Simulation summary

An O atom (bonded to 1 In and 2 Ga; 3.44 Å from the defect) at an O vacancy (charge +2; the missing O was bonded to 1 In and 1 Ga; nearest metals In at 2.3 Å, Zn at 2.9 Å, Ga at 3.1 Å, In at 3.2 Å and In at 3.3 Å) in a-InGaZnO<sub>4</sub> (cooling rate 3 K/ps) was studied in LAK on r²SCAN geometries (remark: such values missed their lab check; a learned potential made the glass; includes a lasting rearrangement of the glass), where its nuclear quadrupole coupling constant C_Q of ¹⁷O equals -3.48 MHz.

The O-P pair (interstitial O and P on Ru's site) in Ru in P6<sub>3</sub>/mmc (separated by 2.98 Å, 3 host atoms adjacent to both, 4 Ru around O, 96-site supercell) was studied in PBEsol on rescaled r²SCAN geometries (remark: not checked against measurements), where its pair binding energy (positive when binding is favorable) equals -0.153 eV.

Within PBEsol on r²SCAN geometries, antimony replacing oxygen in IrO<sub>2</sub> in P4<sub>2</sub>/mnm (element-rich limits at μ<sub>i</sub> = μ<sub>i</sub>(pure element) or where a vacancy formation energy reaches zero, other compounds neglected) (remark: not checked against measurements) is found to have a defect formation energy of dissolved Sb, Ir-rich chemical potentials, bulk Sb reference of 6.08 eV and a defect formation energy of dissolved Sb, O-rich chemical potentials, bulk Sb reference of 7.40 eV.

the reaction ScCp3* → Sc(cyclo[CCHCHCHCH])Cp2* + H* on Al/Sc-terminated Al3Sc(111) precovered with 2.5 CH3CH(CH2)CH3 per nm² (A = 2.03 nm²) was studied in harmonic transition-state theory on rev-vdW-DF2 (remark: this method missed its lab check on clean surfaces' barriers; any barrier to entering the layer is left out; may be too fast, as any rise to the separated fragments isn't counted), where its log10 γ (reaction probability per gas-phase collision with the surface, no blocking by the layer, 300 °C) equals 0.0.

Within PBEsol on r²SCAN+rVV10 geometries, a vacuum-separated ZrO<sub>2</sub> (101) slab containing 5 cation planes and constructed from the non-centrosymmetric orthorhombic structure (space group Pca2_1) (polar axis along c, clean surfaces) (remark: not checked against measurements; includes the effect of the field from its faces' net charge; it may have no barrier to the lower form; only metastable) is found to have a surface excess energy per unit area relative to the parent crystal, averaged over both sides of 1.673 J/m^2 and a relative energy ΔE referenced to monoclinic P21/c bulk of 826.6 meV per cation.

Within r²SCAN+rVV10, BaTiO<sub>3</sub> in the perovskite structure with 1 Ca and 1 Hf substituting for Ba and Ti, respectively, per 8 f.u. (one quasi-random atomic arrangement, vanishing stress tensor, symmetry R3m, pseudo-cubic axes a, b, c from shortest to longest) (remark: not checked against measurements; includes local shifts around the defects) is found to have an average polar displacement of Ti along a of 0.104 Å, a mean polar off-centring of titanium along the b axis of 0.104 Å and a mean Ti polar displacement along the c axis of 0.104 Å.

The reaction O-H* + InMe3 → O-InMe2* + CH4 (first ligand exchange) on 4H-SiC(0001), with one OH on each top Si atom (0.98 nm² cell) was studied in transition-state theory on HSE06-D3(BJ)//r²SCAN+rVV10 with a CCSD(T) cluster correction (remark: r2SCAN+rVV10 missed its lab check on barriers; on the hexagonally stacked one of this polytype's two terraces), where its log10 of the reaction rate per free site (s⁻¹) from the gas phase at 1 Torr and 100 °C equals 0.0, its log10 of the reaction rate per free site (s⁻¹) from the gas phase at 1 Torr and 200 °C equals -0.1, its log10 of the reaction rate per free site (s⁻¹) from the gas phase at 1 Torr and 300 °C equals -0.2, its log10 of the reaction rate per free site (s⁻¹) from the gas phase at 1 Torr and 400 °C equals -0.2, its log10 of the first-order rate constant in s⁻¹ for barrier crossing from the adsorbed state at 100 °C equals 4.5 and its log10 of the first-order rate constant in s⁻¹ for barrier crossing from the adsorbed state at 200 °C equals 6.1.

Within r²SCAN+rVV10, tetragonal (P42/nmc) HfO2 with Be on 3.12% of the cation sites and compensating vacancies on 1.56% of the O sites (clamped to the polar phase's (001) plane at -2% biaxial strain, in its own lowest orientation, one quasi-random Hf31BeO63 cell) (remark: the tetragonal cell is distorted, and is tetragonal only on average) is found to have a σ<sub>in</sub>-plane, mean (+ tensile, − compressive) of -7.8 GPa.

cubic rocksalt (B1) ZnO with lithium and aluminum substituting 16.7% and 16.7% of the cations, respectively (0 GPa, Zn<sub>32</sub>Li<sub>8</sub>Al<sub>8</sub>O<sub>48</sub> quasirandom supercell, single configuration) was studied in HSE06 on r²SCAN+rVV10 geometries (remark: the same calculation in r2SCAN+rVV10 missed its lab check), where its energy above the wurtzite phase equals 116.2 meV per formula unit.

perovskite CaTiO<sub>3</sub> with 1 In and 1 Ta both substituting for Ti per 8 formula units (most stable arrangement identified, P1 cell fully relaxed at 0 GPa) was studied in PBEsol (remark: not checked against measurements), where its lowest zone-center optical phonon frequency of the 40-atom cell without LO-TO splitting equals 75 cm-1 and its highest zone-centre optical phonon frequency in the 40-atom cell without LO-TO splitting equals 825 cm-1.

An O atom (neighbours Zn at 1.98 Å (which has 5 O), Zn at 2.08 Å (6 O), In at 2.14 Å (5 O), In at 2.18 Å (5 O)) in amorphous In-Ga-Zn oxide (In:Ga:Zn = 3:1:1) (defect-free, quenched sample 8) was studied in HSE06 ΔSCF on r²SCAN geometries (remark: not checked against measurements; a learned potential made the glass), where its O 1s chemical shift in binding energy, referenced to the average of all O sites in the defect-free film equals -0.33 eV.

Within r²SCAN with semicore states, an O atom (bonded to 3 In and 1 Ga at 2.08 to 2.25 Å) in amorphous InGaO_x (In/Ga = 1/1) (non-defective cell, melt-quench realization 6) (remark: such values missed their lab check; a learned potential made the glass; the sign means little, as η is near 1) is found to have a nuclear quadrupole coupling constant C_Q of ¹⁷O of -1.57 MHz.

Within DD-RSH-CAM, Hf on C's site in Si2CN4 in Aea2 (remark: spin-orbit coupling matters here, and is left out; less sure for a partly filled d or f shell) is found to have a transition level ε(+/0) measured from the VBM of 2.91 eV and a transition level ε(+/0) measured down from the CBM of 4.55 eV.

Within rev-vdW-DF2//r²SCAN+rVV10, the reaction In(N2H4)* + N2H4(g) → In(N2H4)2* at a top In atom (originally bonded to 3 O and 3 F) on bixbyite-structure In<sub>2</sub>O<sub>3</sub>(111) fluorinated to 3.4 F per nm² (cell area 1.78 nm²) (remark: not checked against measurements; a state may be metastable) is found to have a ΔE<sub>uptake</sub> of the ligand of 0.44 eV.

Within r2SCAN, an O atom (bonded to 2 Ga and 1 Zn; 2.97 Å from the defect) at an O vacancy holding one H (charge -1; as H on metal; the missing O was bonded to 3 Ga; nearest metals Ga at 1.2 Å, Ga at 1.8 Å, Ga at 2.8 Å, Ga at 2.9 Å and Zn at 3.5 Å) in amorphous GaZnO_x (Ga/Zn = 2/1) (remark: such values missed their lab check; a learned potential made the glass; metals trap two of the electrons; the sign means little, as η is near 1) is found to have a nuclear quadrupole coupling constant C_Q of ¹⁷O of -3.73 MHz and an electric-field-gradient (EFG) asymmetry η of 0.99.

the reaction Al(hfac)Cl* → AlCl* + hfac* on Al/Cu-terminated η2-CuAl(001) (axes b < c < a) (hfac: hexafluoroacetylacetonate) was studied in r²SCAN+rVV10//rev-vdW-DF2 (remark: this method puts whole depositions too far uphill), where its ΔE<sub>r</sub> (each adsorbed species calculated separately) equals 1.39 eV.